{"formula": "clean α-Al2O3(0001) slab", "case": "surface O atom (bonded to 3 Al, and to Ta of the adsorbate; 0.2 Å above the adsorbate-free surface's top heavy atom) beside intact adsorbed Ta(NtBu)(NEt2)3, at a coverage of 0.73/nm²", "xc": "HSE06 ΔSCF on r2SCAN+rVV10 geometries", "remark": "its lab check passed, but had no case like this; partly dissociated, with a bond stretched by over 18%", "O 1s binding energy (referenced to the vacuum level of the adsorbate-free surface, calibrated to one measured line) [eV]": 535.68, "E_B(O 1s) − E_B(substrate O 1s) [eV]": 0.44}
{"formula": "HfO2(-111) (monoclinic, clean surface)", "case": "surface O atom (bonded to 2 Hf, and to Si of the adsorbate; level with the adsorbate-free surface's top heavy atom) beside intact adsorbed Si2H6, at a coverage of 0.76/nm²", "xc": "HSE06 ΔSCF on r2SCAN+rVV10 geometries", "remark": "its lab check passed, but had no case like this; at best metastable, as a reacted form is lower", "O 1s binding energy (referenced to the vacuum level of the adsorbate-free surface, calibrated to one measured line) [eV]": 535.38, "E_B(O 1s) − E_B(substrate O 1s) [eV]": -0.11}